DFT results

formula; case; functional; remark; adsorption energy ΔE_ads of the unreacted species (more negative = more strongly bound) [eV]; product energy relative to the separated reactants [eV]; product energy relative to the separated reactants at the best site found [eV]
α-SiO2 (quartz) (10-10) with 7.6 vicinal Si–OH per nm²; "etch step (*O)2SiF2 + Cl2(g) → (*O)SiClF2 + *OCl (Cl2 breaking the Si-O back bond; once the site has reacted with 1 HF), 1.31 nm² cell"; HSE06-D3(BJ)//r²SCAN+rVV10; not checked against measurements; -0.33; 2.10; 1.75